Computed values

- Na6BiAs (P4/mmm): MACE-MPA-0 (machine-learned potential) shear modulus (Hill average) 9.56 GPa, Young's modulus (Hill average) 24.89 GPa, elastic constant C11 45.46 GPa, elastic constant C12 1.68 GPa, elastic constant C13 18.90 GPa, elastic constant C33 21.58 GPa
- SbBN2 (R3m): r²SCAN volume 10.6 Å³/atom